Mo(110) surface with a 1/2 ML (2×1) oxygen overlayer in threefold sites, O atom (bonded to C and Hf, and to 2 Mo of the surface) of intact adsorbed Hf(OMe)4, coverage 0.89 per nm² / PBEsol ΔSCF on r²SCAN+rVV10 geometries (remark: its lab check passed, but had no case like this) / O 1s XPS peak position on a Fermi-referenced binding-energy scale calibrated with one measured line: 531.60 eV
amorphous InGaZnO4 (cooled at 3 K/ps), Zn atom (bonded to 4 O; 3.97 Å from the defect) at interstitial H (charge -1; as a hydroxyl; nearest metals Ga at 2.6 Å, Ga at 2.6 Å, Zn at 3.1 Å, Zn at 3.1 Å and Zn at 3.2 Å) / DFT-r2SCAN (remark: not checked against measurements; a learned potential made the glass; metals trap two of the electrons, and in HSE06 such forms are almost never as stable as charge +1; includes a lasting rearrangement of the glass; without the cell's charged background, about 0.2 eV higher per unit of positive charge; with the core hole its sign may differ) / initial-state contribution to the Zn 1s binding energy shift from the average over Zn atoms in the defect-free film: 0.28 eV / defect-induced initial-state shift in the Zn 1s binding energy of the same atom: -0.07 eV
hydroxylated α-Al2O3(0001), with 15.3 bridging OH per nm², band of the umbrella of CH3 bonded to C (2 modes per cell) at the reacting site after the step O-H* + Hf(MeCp)2Me(OMe) → O-Hf(MeCp)2(OMe)* + CH4, 1.4 nm² cell / rev-vdW-DF2 (remark: not checked against measurements; the product may have lower forms) / IR intensity per cell with the field normal to the surface: 0.1 km/mol
short-circuited RuAl(001)/Al<sub>0.67</sub>Sc<sub>0.33</sub>N(0001)/RuAl(001) capacitor with a wurtzite film and Ru-terminated electrodes, 8 cation planes thick, ordered alloy with zigzag chains of the rarer cation, CsCl-type RuAl strained to fit the film, abrupt single-domain model / r²SCAN+rVV10 (remark: not checked against measurements; the electrode is strained by up to 5.5%) / zero-field out-of-plane polarisation of the structure at the film centre, referenced to the layered hexagonal structure: 102.5 μC/cm2 / electric displacement D at the film center: 100.6 μC/cm2 / mid-film strain along the film normal, referenced to bulk with identical in-plane lattice constants: -0.3 %
the gas-phase reaction Hf(NMe2)3(NEtMe) → HfH(NMe2)3 + MeN=CHMe / CCSD(T)//PBE0-D3(BJ) (remark: not checked against measurements) / ΔH(298 K) of reaction: 175.7 kJ/mol
the reaction SiBrCl* → SiBr* + Cl* on Si-terminated hexagonal MoSi2(10-11) / rev-vdW-DF2 (remark: not checked against measurements) / surface reaction energy ΔE, each adsorbate in its own cell: -0.48 eV
near-interface oxygen vacancy in a-Al<sub>2</sub>O<sub>3</sub>/a-InGaZnO<sub>4</sub>, 1.6 Å into the amorphous InGaZnO4 from interface 2, total charge +2, reaction: H in the O vacancy + H on a nearby anion → the vacancy + H2 / r²SCAN + harmonic transition-state theory (remark: one path at one site in one model; an end point may not be fully relaxed; the reactants have a lower arrangement; only H's modes are counted, with one too many at the saddle; no tunnelling; not checked against measurements) / ratio of forward rate constants for H and D, k<sub>f</sub>(H)/k<sub>f</sub>(D), at 125 °C: 2.4 / ratio of forward rate constants for H and D, k<sub>f</sub>(H)/k<sub>f</sub>(D), at 400 °C: 1.6
step from Si<sub>3</sub>H<sub>8</sub>* + F* to SiH<sub>3</sub>SiH<sub>2</sub>SiH<sub>2</sub>* + HF* on the C49-TiSi<sub>2</sub>(021) slab terminated by silicon (axes chosen so that b > c > a) / optB88-vdW//rev-vdW-DF2 (remark: not checked against measurements; an adsorbate has partly split) / surface reaction energy ΔE, each adsorbate in its own cell: 0.68 eV
AlHI<sub>2</sub>* on Al/Co-terminated CoAl(110) / rev-vdW-DF2 (remark: an adsorbate has partly split; some starts fell apart, so it may be short-lived) / shortest interfacial Al–Co bond, adsorbate Al to surface Co: 2.37 Å / minimum Al-Al bond length between adsorbate and surface: 2.83 Å / shortest interfacial I–Co bond, adsorbate I to surface Co: 2.57 Å / shortest interfacial I–Al bond, adsorbate I to surface Al: 3.08 Å / length of the Al–H bond in the adsorbed state: 1.59 Å / length of the Al–I bond in the adsorbed state: 3.10 Å
reaction H<sub>2</sub>O + SiCl(OH)(OSiH<sub>3</sub>)<sub>2</sub> → HCl + Si(OH)<sub>2</sub>(OSiH<sub>3</sub>)<sub>2</sub> in aqueous solution, undissociated molecules at 1 mol/L in pure water, no explicit solvent / DLPNO-CCSD(T)/CBS//B3LYP-D4 plus ωB97M-V/SMD solvation (remark: checked against only a few measurements) / ΔG at 25 °C: -12.9 kJ/mol
gas-phase dissociation SiMe(OMe)⁺ → Si(OMe) + CH3⁺ / ωB97M-V//ωB97X-D3(BJ) (remark: not checked against measurements) / ΔE<sub>diss</sub>(0 K): 5.03 eV
the gas-phase dissociative ionization e⁻ + chd → C6H7 (SMILES [CH]1C=CC=CC1) + H⁺ + 2 e⁻, parent molecule: 1,3-cyclohexadiene / B2GP-PLYP-D3(BJ)//ωB97X-D3(BJ) (remark: this method's mean absolute error is over its lab check's limit; spin-contaminated) / thermochemical reaction threshold ΔE(0 K): 16.75 eV
the reactant complex of the gas-phase protolysis ScCl3 + H2O2 → Sc(OOH)Cl2 + HCl, singlet / ωB97M-V//ωB97X-D3(BJ) (remark: not checked against measurements) / relative enthalpy at 298 K (vs. separated reactants): -113.3 kJ/mol
GeO<sub>2</sub> on (001)-oriented Ge, mean line of the regular O atoms inside the amorphous GeO2 in a stack / PBEsol on HSE06 geometries (remark: one small model of the interface) / standard deviation of per-atom O 1s shifts in the initial-state approximation: 0.15 eV
aqueous-phase scission of the silicon–nitrogen bond in Si(NH<sub>2</sub>)<sub>3</sub>-N(CH<sub>3</sub>)SiH<sub>3</sub> (a molecular model for SiCN) by the HF<sub>2</sub>⁻ ion, 3 further explicit waters, etchant at 1 mol/L, associative path / r²SCAN-D4/SMD//B3LYP-D4 (remark: this method missed its lab check) / G<sub>rel</sub> of the product complex (25 °C, reference: infinitely separated reactants): -31.4 kJ/mol
Pd<sub>5</sub>TlAs [P4/mmm], r2SCAN structure / DFT-r2SCAN / average Fermi velocity: 6.98 ×10⁵ m/s
amorphous SiO<sub>2</sub> with 4.1 OH/nm², bis(ethylcyclopentadienyl)ruthenium adsorbed on a full inhibitor layer of trimethoxy(phenyl)silane (bound by SiPh(OMe)3 + H* → SiC8H11O2* + CH4O; 2.1 per nm²), less one molecule per cell,, 1.45 nm² cell, gas at 10 Pa / transition-state theory on optB88-vdW//r²SCAN+rVV10 (remark: not checked against measurements; one patch of a glass that a learned potential made; the reference layer relaxed to a lower form; the slab has a lower form; with estimated vibrations) / log10 θ<sub>mol</sub>,eq (fractional, non-reactive) at 250 °C: -2.9
parallel-plate capacitor of wurtzite-type Al<sub>0.86</sub>Sc<sub>0.14</sub>N(0001) with both Mo(111) plates grounded, 8 cation planes thick, ordered alloy with zigzag chains of the rarer cation, bcc Mo strained to fit the film, abrupt single-domain model / r²SCAN+rVV10 (remark: not checked against measurements) / bulk value of the average out-of-plane cation–anion polar shift: 0.56 Å
host-network oxygen near the interface of a-InGa<sub>3</sub>Zn<sub>2</sub>O<sub>8</sub> covered by a-HfO<sub>2</sub>, 0.9 Å into the amorphous HfO2 from interface 2, total charge +1, reaction: O-H → H on another O, sought towards the channel's middle / HISS (remark: one path at one site in one model; not checked against measurements) / reverse energy barrier: 0.79 eV
initially adsorbate-free monoclinic HfO<sub>2</sub>(-111) after uptake of 6.9 HCl per nm², 1.31 nm² cell / r²SCAN+rVV10 (remark: a rebuilt layer, which a real surface needn't reach) / number of broken back bonds per cell: 6
electron-induced dipolar dissociation of gaseous CH<sub>2</sub> into H⁻ and CH⁺ / B2GP-PLYP-D3(BJ)//ωB97X-D3(BJ) (remark: not checked against measurements) / thermochemical reaction threshold ΔE(0 K): 14.59 eV
gaseous Te2, name: ditellurium / CCSD(T)//ωB97X-D3(BJ) / electron affinity E(optimized neutral) − E(optimized anion): 2.16 eV
unsupported 6-cation-layer (110) slab cleaved from ferroelectric o-ZrO<sub>2</sub> (Pca21), polar axis c, bare / PBEsol on r²SCAN+rVV10 geometries (remark: not checked against measurements) / specific surface energy (mean of both faces): 1.5 J/m^2 / energy above the bulk monoclinic (P21/c) polymorph: 635.9 meV per cation / total energy of the corresponding bulk phase relative to the bulk m-phase (P21/c): 52.3 meV per cation / magnitude of the vacuum-level step across the film: 0.00 eV
amorphous multicomponent oxide with In, Ga and Zn cations in a mole ratio of 5:1:3, Zn atom (bonded to 5 O; 3.62 Å from the defect) at interstitial H (charge -1; as a hydroxyl; nearest metals In at 2.4 Å, In at 2.6 Å, In at 2.6 Å, Ga at 2.7 Å and In at 3.0 Å) / LAK on r²SCAN geometries (remark: such values missed their lab check; a learned potential made the glass; the structure isn't a minimum in HSE06; it may ionize in a larger cell; metals trap two of the electrons, and in HSE06 such forms are almost never as stable as charge +1) / nuclear quadrupole coupling constant C_Q of ⁶⁷Zn: 20.4 MHz